Simulation summary

Crystal & Space group & Theory & Result \\
\hline
Ag2Sc2HfS6 & P-31m & r2SCAN & dNN(Hf–S) 2.55 Å; dNN(Sc–S) 2.59 Å; dNN(Ag–S) 2.77 Å \\
La2AsSe & R-3m, #166 & r2SCAN+rVV10 & EF-referenced center of mass of the occupied As 4p partial DOS -2.61 eV; Se 4p orbital occupancy per atom 4.5; EF-referenced center of mass of the occupied Se 4p partial DOS -4.25 eV \\
BaBiO4B & C2/m, #12 & r2SCAN & electron density-of-states effective mass 0.91 m_0; effective conduction band density of states (300 K) 2.2e+19 cm^-3; energy difference between the first and second conduction bands 1.17 eV; hole effective mass 4.8 m_0; DOS effective mass m*_DOS (holes) 9.9 m_0; effective density of states in the valence band at 300 K 7.8e+20 cm^-3 \\
GaAuS2 & Cc, #9 & r2SCAN & B0 32 GPa \\